First-principles data

With HSE06-D3(BJ)//r2SCAN+rVV10, we obtain for the reaction O-H* + O-TaCl4* → (O)2TaCl3* + HCl (later ligand exchange; following O-H* + TaCl5 → O-TaCl4* + HCl; the grafted Ta is bonded to one O and one OH of the surface) on amorphous SiO2 with 4.1×10¹⁴ OH/cm² (1.45 nm² surface cell) (remark: r2SCAN+rVV10 missed its lab check on barriers; a higher saddle may lie on the way; one patch of a glass that a learned potential made; the saddle may be that of another motion) an activation energy E_a of 0.48 eV, a reverse barrier from the adsorbed products of 0.08 eV and an effective energy barrier including the desorption step (largest climb from any state to any later state) of 0.81 eV.

With ωB97X-D3(BJ), we obtain for gaseous AlH3(PH3)⁻ (doublet, in loosely held pieces, anion of: trihydrido(phosphine)aluminium) a d_min(Al–H) of 1.634 Å and an interatomic distance d(Al-P) of 3.610 Å.

With r2SCAN+rVV10, we obtain for the band of the Si-H stretch of SiH bonded to B and two Si (one mode per cell) at the reacting site after the step BH3(g) → BH2* + H* (at the two atoms of one dimer (bare Si and bare Ge)) on otherwise H-passivated Si(001)-(2×1) surface (cell area 2.4 nm²) (remark: the product may have lower forms) a ⟨d⟩ of the stretching bonds of 1.500 Å and a Cartesian force constant of the bonded pair projected onto the bond axis of 15.3 eV/Å².

Calculations on an O atom (bonded to 1 In and 3 Zn; 3.64 Å from the defect) at interstitial H (charge -1; as H on metal; nearest metals Zn at 1.6 Å, Zn at 1.8 Å, Zn at 3.3 Å, Ga at 3.4 Å and Ga at 3.7 Å) in low-density amorphous structure of InGaZnO4 at 5.24 grams per cubic centimetre with DFT-r2SCAN (remark: such values missed their lab check; a learned potential made the glass; usually not the lowest form at this charge) yield an oxygen-17 quadrupolar coupling C_Q of 2.73 MHz and an electric-field-gradient (EFG) asymmetry η of 0.36.

With r2SCAN + Boltzmann transport with a constant mean free path, we obtain for CaIn (No. 221) (r²SCAN geometry) (remark: this method missed its lab check; the lattice has imaginary phonons at 295 K in one or more functionals; the mean Hall coefficient's sign depends on the scattering that is assumed) a 295 K ordinary Hall coeff. (low field, − for electrons, + for holes) of 0.798 ×10⁻¹⁰ m³/C.

With PBE0-D3(BJ), we obtain for the gas-phase reaction Nb(NtBu)(OiPr)3 → Nb(NtBu)(OH)(OiPr)2 + propene (remark: not checked against measurements) an enthalpy of activation at 298 K (one step) of 256.8 kJ/mol and a S_TS − S_reactants at 298 K and 1 bar, single step of 18 J/(mol K).

Calculations on the Cr_Si defect in beta-silicon nitride (charge -2, spin 2, about Cs symmetry, nucleus: Cr with 4 N at 1.94 to 2.00 Å, part of the defect and with the most spin) with DFT-HSE06 yield a net unpaired spin inside the atomic Voronoi polyhedron of 3.498 electrons, a local s-channel spin population (PAW-sphere projection) of 0.029 electrons, a p-projected spin magnetization within the atom's PAW sphere of 0.067 electrons and an atomic d spin population ρ_d (PAW sphere) of 3.337 electrons.

With r2SCAN+rVV10, we obtain for the reaction [C4H9S]* + HfCp2Cl2 → Cl* + [C4H9S]Hf(C5H5)2Cl (HfCp2Cl2 = dichlorobis(cyclopentadienyl)hafnium) at a full inhibitor layer of butanethiol (bound by BuSH → C4H9S* + ½ H2; 5.7 per nm²) on clean ruthenium (0001) surface (1.57 nm² supercell) (remark: not checked against measurements; from a constrained structure, not a true saddle) an energy of the transition state with respect to the separated reactants of 7.04 eV and a barrier height measured from the adsorbed state of 7.61 eV.